First-principles data

L12 PtNi3 [Pm-3m], -1% biaxial strain in the (110) plane by AM05 => total magnetic moment per atom 0.6 μ_B/atom; vs experiment: unstrained PtNi3 (Cu3Au type, Pm-3m): saturation moment per atom 0.415 μB (0 K, ordered state)